Crystal  Symmetry  System  Theory  Remark  Result
Al<sub>6</sub>N<sub>5</sub>P  Cm, #8  -  r2SCAN+D3(BJ)  doubtful  hole effective mass m<sub>h</sub>* harmonically averaged over directions 0.403 mₑ
α-NaOH  Cmcm  -  HSE06  -  calculated VBM–CBM gap 4.52 eV
Pb5Zr3Ti2O15  R3m  +2.4% biaxial strain in the (0001) plane  GGA-PBE  -  energy relative to the unstrained structure 12.14 meV/atom; average in-plane normal stress (+ tensile, − compressive) 5.777 GPa
Ga3Al3N5P  Cm  +3% biaxial strain in the (001) plane  MACE-MPA-0 (machine-learned potential)  -  energy relative to the unstrained structure 17.22 meV/atom; average in-plane normal stress (+ tensile, − compressive) 7.022 GPa